transition-state theory on HSE06-D3(BJ)//r²SCAN+rVV10 run on hydroxylated α-cristobalite SiO₂(101) with 4.9 single silanols per nm², reaction O-Hf(C5H5)2Me* + H2O → O-Hf(C5H5)2(OH)* + CH4 (co-reactant's ligand exchange; following O-H* + HfCp2Me2 → O-Hf(C5H5)2Me* + CH4; the grafted Hf is bonded to one O of the surface), 1.63 nm² surface cell (remark: r2SCAN+rVV10 missed its lab check on barriers; the saddle may be that of another motion) finished: log10 of the rate constant of crossing the barrier in s⁻¹ (from the adsorbed state, 300 °C) = 3.4, log10 of the rate constant of crossing the barrier in s⁻¹ (from the adsorbed state, 400 °C) = 4.8